Calculated properties

At the r2SCAN+rVV10 level, Sr8AsP3Cl4 [R-3m] shows a basal-plane hole effective mass of 2.4 m_0 and a hole eff. mass (c direction) of 5.8 m_0.
At the r2SCAN with spin–orbit coupling level, Ra2SrPoO6 [R-3] shows a VB spin splitting of 0.00 meV, a k-linear spin-splitting coefficient of the valence band of 0.00 eV Å, a conduction-band spin splitting of 0.00 meV and a k-linear conduction-band spin-splitting coefficient of 0.00 eV Å.
At the DFT-r2SCAN level, Zr2CuB2 [Cmmm] shows a mean interband ε″ (800–2500 nm) of 22.
At the DFT-r2SCAN level, LaY5Ag4 [P4/mmm] shows an elastic constant C11 of 89.9 GPa, an elastic constant C12 of 42.9 GPa, an elastic constant C13 of 38.7 GPa, an elastic constant C33 of 75.1 GPa, an elastic constant C44 of 32.2 GPa and an elastic constant C66 of 26.8 GPa.